Simulation summary

Crystal  Case  Functional  Remark  log10 r (r in s⁻¹ per free site) from the gas phase at 1 Torr, 25 °C  log10 r (r in s⁻¹ per free site) from the gas phase at 1 Torr, 250 °C  log10 r (r in s⁻¹ per free site) from the gas phase at 1 Torr, 600 °C
mono-H-terminated Si(100)-(2×1) (one H bonded to each dimer atom)  etch step (*Si)2(*SiH)SiH + H2(g) → (*Si)2SiH2 + *SiH2 (H2 breaking the Si-Si dimer bond), surface unit cell of 1.18 nm²  transition-state theory on RPBE//r2SCAN+rVV10  r2SCAN+rVV10 missed its lab check on barriers  -40.0  -20.8  -10.6